Calculated properties

We ran LDA on GeGa2Te4 (R-3m) and found that its energy of formation is -0.16 eV/atom.

We ran PET-MAD-S 1.6 (machine-learned potential) on Mo3W4 (Fmm2) and found that its energy of formation is 0.00 eV/atom.

We ran PBE on FeHf (P-6m2) and found that its energy of formation is 0.17 eV/atom.

We ran MACE-MPA-0 (machine-learned potential) on Sn3Cd3Cu2O8 (P4mm) (remark: doubtful: it includes the strain energy of another functional's geometry) and found that its energy of formation is -0.94 eV/atom.

When Ca4ZnO5 (I4/mmm) is calculated with PBEsol (remark: doubtful: it includes the strain energy of another functional's geometry), the energy of formation is -2.69 eV/atom.

We ran SevenNet-0 (machine-learned potential) on Pb3GeSn2 (Imm2) (remark: doubtful: it relaxed to a cell whose proportions differ from the given one's by over 8%) and found that its energy of formation is 0.19 eV/atom.

We ran PBE on Ni9Lu4As5 (R-3m) and found that its energy of formation is -0.56 eV/atom.

We ran PBE on Zn4S3Se (P3m1) and found that its energy of formation is -0.79 eV/atom.

We ran r2SCAN on ZnS (P63mc) (started as P63mc (form 1)) and found that its energy of formation is -0.98 eV/atom. In experiments on ZnS (zinc blende, F-43m), the formation enthalpy is -49.2 kcal/mol (298 K).

When Ga5In2As7 (Cm) (ordered Cm structure with 48% unlike-atom pairs) is calculated with PET-MAD-S 1.6 (machine-learned potential), the energy of formation is -0.41 eV/atom.

When MoSnS4 (P2/m) is calculated with SevenNet-0 (machine-learned potential) (remark: doubtful: it includes the strain energy of another functional's geometry), the energy of formation is -0.46 eV/atom.

We ran MACE-MPA-0+D3(BJ) (machine-learned potential) on Al2SeS (P-3m1) and found that its energy of formation is -0.77 eV/atom.

When InS (P63/mmc) (started as P63/mmc) is calculated with PET-OMat-S (machine-learned potential) (remark: doubtful: it includes the strain energy of another functional's geometry), the energy of formation is -0.53 eV/atom. Measurements on InS (Pnnm) find a formation enthalpy of -138.1 kJ/mol (298.15 K).

When WTi3Si2Ta2 (Pm) is calculated with MACE-MPA-0 (machine-learned potential), the energy of formation is -0.21 eV/atom.

We ran AM05 on GaP (R-3m) (remark: doubtful: it includes the strain energy of another functional's geometry) and found that its energy of formation is -0.28 eV/atom. When GaP (zincblende, F-43m) is measured, the formation enthalpy is -100.4 kJ/mol (298.15 K).

When Sn5Ge3 (P-43m) is calculated with PBEsol, the energy of formation is 0.04 eV/atom.

We ran rev-vdW-DF2 on SbCoS3 (P4mm) and found that its energy of formation is -0.24 eV/atom.

When NbMoCN (R3m) is calculated with LDA (remark: doubtful: it includes the strain energy of another functional's geometry), the energy of formation is -0.63 eV/atom.

When InAuCs2Br6 (I4/mmm) is calculated with r2SCAN (remark: doubtful: it includes the strain energy of another functional's geometry), the energy of formation is -1.38 eV/atom.

We ran PBE on Fe3Mn (Cmmm) and found that its energy of formation is 0.04 eV/atom.

When ZrHf2C2N (P-3m1) is calculated with PBE (remark: doubtful: it includes the strain energy of another functional's geometry), the energy of formation is -1.26 eV/atom.

When ZnSiPBi (R3m) is calculated with AM05, the energy of formation is 0.32 eV/atom.

We ran r2SCAN+rVV10 on WMoTe4 (P-6m2) (remark: doubtful: it includes the strain energy of another functional's geometry) and found that its energy of formation is -0.18 eV/atom.

We ran PBE+U on FeSrKO3 (Cmce) and found that its energy of formation is -2.23 eV/atom.

When Zn2SSe (Cm) is calculated with PBE, the energy of formation is -0.79 eV/atom.

We ran PBE+U on Mn3NiGe2O8 (Imma) and found that its energy of formation is -1.98 eV/atom.

We ran revTPSS on β-Ge3N4 (initialized in the P63 phase) (remark: doubtful: it includes the strain energy of another functional's geometry) and found that its energy of formation is 0.00 eV/atom. In experiments on Ge3N4 (phase not stated), the formation enthalpy is -65.3 kJ/mol (298 K).

When AlW3C2 (P6_3/mmc) is calculated with PET-OMat-S (machine-learned potential), the energy of formation is 0.07 eV/atom.

We ran r2SCAN on TaW2Nb (Pmmm) (remark: doubtful: it includes the strain energy of another functional's geometry) and found that its energy of formation is -0.04 eV/atom.

When Ta3NbSi4C8 (I-4m2) is calculated with PBEsol, the energy of formation is 0.22 eV/atom.

When Ga2TeSe (P-6m2) is calculated with PBE+D3(BJ), the energy of formation is -0.41 eV/atom.

When MgPbSn2O6 (P4/mmm) is calculated with PBEsol, the energy of formation is -1.52 eV/atom.